DFT results

HSE06 hybrid DFT predicts that Ti on Si's site in Si2N2O [Cmc21] (charge -2, spin 1, about C1 symmetry, nucleus: N with 2 Si at 1.64 Å and 1 Ti at 2.08 Å, 2.08 Å from the atom with the most spin) (remark: this charge is never the stable one; the ground state is unsure) has a ¹⁴N A-tensor eigenvalue of smallest magnitude of -3.76 MHz, a ¹⁴N HFC principal value Aii (second largest in magnitude) of -4.42 MHz, a largest-magnitude principal value of the ¹⁴N hyperfine tensor of -4.59 MHz and a part of the ¹⁴N hyperfine constant a_iso due to core-electron spin polarization of 0.02 MHz.
HSE06 hybrid DFT gives N on Ga's site in wurtzite GaN [P63mc] (charge +3, spin 1/2, about Cs symmetry, nucleus: N with 4 Ga at 1.93 to 1.96 Å, 2.98 Å from the atom with the most spin, mean of 2 alike) a ¹⁴N A-tensor eigenvalue of smallest magnitude of 1.85 MHz, a ¹⁴N HFC principal value Aii (second largest in magnitude) of 1.86 MHz, a largest-magnitude principal value of the ¹⁴N hyperfine tensor of 8.96 MHz and a part of the ¹⁴N hyperfine constant a_iso due to core-electron spin polarization of -2.26 MHz.
HSE06 hybrid DFT predicts that substitutional O on the N site next to substitutional C on the Si site in β-Si₃N₄ (charge 0, spin 1/2, on the N site with 3 Si at a mean 1.73 Å, about Cs symmetry, nucleus: N with 1 C at 1.46 Å and 2 Si at 1.76 to 1.78 Å, 1.46 Å from the atom with the most spin, mean of 2 alike) has a ¹⁴N A-tensor eigenvalue of smallest magnitude of 2.52 MHz, a ¹⁴N HFC principal value Aii (second largest in magnitude) of 2.74 MHz, a largest-magnitude principal value of the ¹⁴N hyperfine tensor of 10.6 MHz and a part of the ¹⁴N hyperfine constant a_iso due to core-electron spin polarization of -1.35 MHz.
HSE06 hybrid DFT gives interstitial N in HfZrO4 [Pc] (polar orthorhombic phase, Hf and Zr in alternate (001) planes, charge 0, spin 1/2, about C1 symmetry, nucleus: N with 1 O at 1.34 Å, 1 Hf at 2.11 Å and 2 Zr at 2.12 to 2.89 Å, part of the defect and with the most spin) a ¹⁴N A-tensor eigenvalue of smallest magnitude of -10.5 MHz, a ¹⁴N HFC principal value Aii (second largest in magnitude) of -13.4 MHz, a largest-magnitude principal value of the ¹⁴N hyperfine tensor of 100 MHz and a part of the ¹⁴N hyperfine constant a_iso due to core-electron spin polarization of -37.3 MHz.
HSE06 hybrid DFT predicts that a N interstitial next to substitutional N on the C site in 4H-SiC (4H polytype, charge +1, spin 1/2, on the quasi-cubic site of C, about Cs symmetry, nucleus: N with 4 Si at 1.85 to 1.92 Å, part of the defect, 3.78 Å from the atom with the most spin) has a ¹⁴N A-tensor eigenvalue of smallest magnitude of 6.46 MHz, a ¹⁴N HFC principal value Aii (second largest in magnitude) of 6.48 MHz, a largest-magnitude principal value of the ¹⁴N hyperfine tensor of 8.37 MHz and a part of the ¹⁴N hyperfine constant a_iso due to core-electron spin polarization of -0.42 MHz.
HSE06 hybrid DFT gives substitutional N on the O site next to substitutional B on the Si site in alpha-quartz SiO₂ [P3₂21] (charge -1, spin 1/2, about C1 symmetry, nucleus: N with 1 B at 1.53 Å and 1 Si at 1.69 Å, part of the defect and with the most spin) a ¹⁴N A-tensor eigenvalue of smallest magnitude of -13.9 MHz, a ¹⁴N HFC principal value Aii (second largest in magnitude) of -14.7 MHz, a largest-magnitude principal value of the ¹⁴N hyperfine tensor of 106 MHz and a part of the ¹⁴N hyperfine constant a_iso due to core-electron spin polarization of -39.2 MHz.
HSE06 hybrid DFT predicts that an O interstitial next to a N interstitial in diamond cubic Si [Fd3̄m] (charge 0, spin 1/2, about Cs symmetry, nucleus: N with 3 Si at 1.72 to 1.75 Å, part of the defect, 1.72 Å from the atom with the most spin) (remark: this charge is never the stable one) has a ¹⁴N A-tensor eigenvalue of smallest magnitude of 6.16 MHz, a ¹⁴N HFC principal value Aii (second largest in magnitude) of 6.40 MHz, a largest-magnitude principal value of the ¹⁴N hyperfine tensor of 8.85 MHz and a part of the ¹⁴N hyperfine constant a_iso due to core-electron spin polarization of -0.37 MHz.
HSE06 hybrid DFT gives substitutional N on the O site next to substitutional N on the O site in monoclinic ZnGaInO₄ [P2/m] (Ga and Zn ordered in rows, charge +3, spin 1/2, on the O site with 2 Ga and 2 Zn at a mean 1.99 Å and the O site with 1 Ga and 3 In at a mean 2.15 Å, about Cs symmetry, nucleus: N with 1 N at 1.18 Å and 1 Ga at 1.98 Å, part of the defect, 1.18 Å from the atom with the most spin) a ¹⁴N A-tensor eigenvalue of smallest magnitude of -11.9 MHz, a ¹⁴N HFC principal value Aii (second largest in magnitude) of -15.4 MHz, a largest-magnitude principal value of the ¹⁴N hyperfine tensor of 36.8 MHz and a part of the ¹⁴N hyperfine constant a_iso due to core-electron spin polarization of -14.6 MHz.
HSE06 hybrid DFT predicts that substitutional B on the Al site in 2H-AlN (charge +1, spin 1/2, about Cs symmetry, nucleus: N with 1 B at 1.53 Å and 3 Al at 1.95 to 1.99 Å, 3.18 Å from the atom with the most spin) has a ¹⁴N A-tensor eigenvalue of smallest magnitude of 0.36 MHz, a ¹⁴N HFC principal value Aii (second largest in magnitude) of 0.42 MHz, a largest-magnitude principal value of the ¹⁴N hyperfine tensor of 3.84 MHz and a part of the ¹⁴N hyperfine constant a_iso due to core-electron spin polarization of -1.02 MHz.
HSE06 hybrid DFT predicts that a B-site vacancy in h-BN (at the measured lattice, charge -2, spin 1/2, about Cs symmetry, nucleus: N with 3 B at 1.43 to 1.61 Å, part of the defect, 2.97 Å from the atom with the most spin) has a ¹⁴N A-tensor eigenvalue of smallest magnitude of -0.72 MHz, a ¹⁴N HFC principal value Aii (second largest in magnitude) of -0.92 MHz, a largest-magnitude principal value of the ¹⁴N hyperfine tensor of -1.19 MHz and a part of the ¹⁴N hyperfine constant a_iso due to core-electron spin polarization of -0.01 MHz.
HSE06 hybrid DFT predicts that an O-site vacancy next to substitutional N on the O site in tetragonal HfSiO₄ [I4₁/amd] (charge 0, spin 1/2, about Cs symmetry, nucleus: N with 1 Si at 1.63 Å and 2 Hf at 2.11 Å, part of the defect, 1.63 Å from the atom with the most spin) (remark: this charge is never the stable one) has a ¹⁴N A-tensor eigenvalue of smallest magnitude of 10.0 MHz, a ¹⁴N HFC principal value Aii (second largest in magnitude) of 10.5 MHz, a largest-magnitude principal value of the ¹⁴N hyperfine tensor of 29.7 MHz and a part of the ¹⁴N hyperfine constant a_iso due to core-electron spin polarization of -5.93 MHz.
HSE06 hybrid DFT gives substitutional N on the O site next to substitutional Al on the Hf site in monoclinic HfO₂ [P2₁/c] (charge +1, spin 1/2, on the O site with 3 Hf at a mean 2.08 Å, about C1 symmetry, nucleus: N with 1 O at 1.37 Å, 1 Al at 1.88 Å and 1 Hf at 2.14 Å, part of the defect and with the most spin) (remark: this charge is never the stable one) a ¹⁴N A-tensor eigenvalue of smallest magnitude of -5.47 MHz, a ¹⁴N HFC principal value Aii (second largest in magnitude) of -7.81 MHz, a largest-magnitude principal value of the ¹⁴N hyperfine tensor of 116 MHz and a part of the ¹⁴N hyperfine constant a_iso due to core-electron spin polarization of -41.0 MHz.